DFT results

| Formula | Space group | Case | Theory | Remark | Result |
|---|---|---|---|---|---|
| As2 Cd1 Sn2 | R-3m, #166 | (11-20) surface, 4.0 Å thick film | DFT (PBEsol) | - | DOS within ~0.2 eV of EF 0.448 states/eV per atom |
| NbPt7 | Fmmm | - | DFT (r2SCAN) | - | a 5.610 Å; b-axis length 5.611 Å; c-axis length 15.80 Å; density ρ 19.48 g/cm^3; mean nearest-neighbor separation 2.766 Å; average distance between Nb and its 12 nearest neighbours 2.772 Å |
| RhCo2NiAl4 | R-3m | (10-10) surface, 3.5 Å film | DFT (PBEsol) | - | mean nearest-neighbor separation 2.360 Å; slab thickness between the outermost nuclei 2.562 Å; closest atom–atom distance 2.281 Å |
| orthorhombic gadolinium nickelate | - | S_{O} (4-fold site), 1 of 24 replaced | DFT (PBEsol) | - | a 5.465 Å; b-axis length 7.517 Å; c-axis length 5.250 Å; average distance from the impurity site to the 2 nearest atoms 2.100 Å; ΔV/V (per-atom volumes) 2.591 % |
| N4 O1 Ti8 | P-4m2, #115 | Cl_{N} (site 2 of 3), 1 of 8 replaced | DFT (PBEsol) | - | DOS within ~0.4 eV of EF 0.632 states/eV per atom |
| Hg1 Se2 Te2 Zn3 | R3m, #160 | Fe_{Zn} (site 2 of 3), 1 of 12 replaced | DFT (PBEsol) | doubtful: it includes the strain energy of another functional's geometry | substitution energy E_sub 1.65 eV |
| In2 Mg1 Sr2 | P4/mbm, #127 | (100) surface, 15.8 Å thick film | hybrid DFT (HSE06) | doubtful: it includes the strain energy of another functional's geometry | E_surf 0.62 J/m² |
| ytterbium pyrosilicate | - | (110) slab, ca. 11 Å thick | DFT (r2SCAN) | 4f levels left out | electron affinity χ 2.21 eV |
| Pt1 Se1 | Fm-3m, #225 | - | DFT (r2SCAN) | - | ν_VRH 0.377; longitudinal wave speed cL in a polycrystal 3.959 km s⁻¹; transverse sound velocity vt of the polycrystalline aggregate 1.758 km s⁻¹; Debye temperature from elastic constants 225.0 K |
| Ir1 Ti1 V2 | F-43m, #216 | Nb_{V} (next to 4 Ti and 4 V), 1 of 16 replaced | DFT (PBEsol) | - | substitution energy E_sub 0.21 eV |
| Ga1 Pt1 Zr4 | I422, #97 | (100) surface, 10.0 Å thick film | hybrid DFT (HSE06) | - | calculated E_gap 0.00 eV |
| Bi1 Pd9 Sn2 | P4/mmm, #123 | - | hybrid DFT (HSE06) | - | formation energy per atom -0.60 eV atom⁻¹ |